Computed values

We ran DFT (PBEsol) on Cs3HF2(001) (space group Immm, #71) (19.2 Å slab) and found that its electron affinity χ is 0.67 eV. When ScAlN2(11-20) (space group R3m, #160) (8.2 Å slab) is calculated with rSCAN, the electron affinity χ is 2.17 eV. When a freestanding sheet of Sb2Se2Te (space group R-3m, #166) (2-layer) is calculated with DFT (LDA), the electron affinity χ is 5.01 eV. When the (110) surface of HfSiO4 (space group F-43m) (11.7 Å film) is calculated with DFT (LDA), the electron affinity χ is 5.02 eV. We ran HSE06@PBE on a freestanding sheet of W2S3Se (space group Pm, #6) (2-layer) (remark: doubtful) and found that its electron affinity χ is 3.47 eV. When a sheet of HfSSe (space group P2/m) (2 layers) is calculated with DFT (LDA), the electron affinity χ is 5.47 eV. When In2GaAs2Sb(010) (space group Imm2, #44) (6.5 Å slab) is calculated with HSE03, the electron affinity χ is 4.06 eV. We ran hybrid DFT (HSE06) on PbSnSe2(100) (space group P4/nmm, #129) (6.5 Å slab) and found that its electron affinity χ is 3.85 eV. When Cu3In2AlO6(100) (space group C2/m, #12) (14.1 Å slab) is calculated with revPBE+D3(BJ), the electron affinity χ is 5.41 eV. We ran DFT (r2SCAN) on GaAl4P5(100) (space group I-4m2, #119) (3.9 Å slab) and found that its electron affinity χ is 3.69 eV. When lanthanum yttrium oxide(010) (space group P21/m, #11) (3.7 Å slab) is calculated with HSE06@PBE, the electron affinity χ is 1.20 eV. When scheelite-type sodium perrhenate(001) (11.5 Å slab) is calculated with DFT (r2SCAN), the electron affinity χ is 4.59 eV.